compound, system, functional, remark, "S-H bond length, charge state 0 [Å]", harmonic ν(S-H) at charge state 0 [cm-1], "anharmonically corrected S-H stretching frequency, q = 0 [cm-1]", "harmonic S–D stretching frequency, charge state 0 [cm-1]", "anharmonic S-D stretching frequency, charge state 0 [cm-1]"
Si dangling bond (backed by two N and one O) with an added SH near the Si2N2O/Si(001) interface, 3.4 Å into the amorphous Si2N2O from interface 2, r2SCAN, one site in one model; its depth differs with its charge; this method missed its lab check, 1.335, 2719, 2622, 1953, 1902